transition-state theory on optB88-vdW//r²SCAN+rVV10 run on amorphous SiO2 with 4.1 OH per nm², reaction O-H* + MoO2Cl2 → O-MoO2Cl* + HCl at a full inhibitor layer of pivalic acid (bound by tBuCOOH + OH* → C5H9O2* + H2O; 2.8 per nm²), 1.45 nm² cell, gas at 10 Pa (remark: not checked against measurements; one patch of a glass that a learned potential made; the slab has a lower form; with estimated vibrations) finished: Arrhenius activation energy of the reaction from the adsorbed state (400 °C) = 0.71 eV, log10 of the rate constant of the reaction from the adsorbed state in s⁻¹ (400 °C) = 7.9, log10 of the reverse rate constant in s⁻¹ (400 °C) = 11.2, log10 of the reaction probability per collision (400 °C) = -4.4